In2Sc4O9 in P-3c1, No. 165 / r2SCAN / highest principal lattice thermal conductivity (LTC) at room temperature from an r2SCAN phonon BTE calculation: 9.99 W/(m K)